Computed values

formula & system & theory & remark & result \\
\hline
m-HfO$_{2}$ & C interstitial (C$_\text{i}$), C1 geometry, q = +4 & r²SCAN & the structure may be metastable in r2SCAN & average C–O bond length over 4 bonds to the defect C 1.403 angstrom; total spin moment m$_{spin}$ 0 μ_B \\
α-quartz SiO$_{2}$ & C–O defect pair (C$_\text{Si}$–O$_\text{i}$), C1 geometry, q = 0 & r²SCAN & - & average C–O bond length over 4 bonds to the defect C 1.388 angstrom; O–C bond length (4th shortest at the defect) 1.407 angstrom; total spin moment m$_{spin}$ 0 μ_B \\